With DFT-PBEsol, we obtain for the ytterbium nickel germanide YbNi2Ge2 (I4/mmm) (-1.5% uniaxial deformation along [001]) a D(E) averaged from about 0.2 eV below to about 0.2 eV above E_F of 0.612 states/eV per atom, an E(ε) − E(0) of 1.238 meV per atom and a longitudinal stress in uniaxial tension (+) or compression (−) of -1.671 GPa.
With DFT (LDA), we obtain for antimony selenide (R-3m) (under 2 GPa) (remark: doubtful) a D(E) averaged from about 0.2 eV below to about 0.2 eV above E_F of 0.451 states/eV per atom.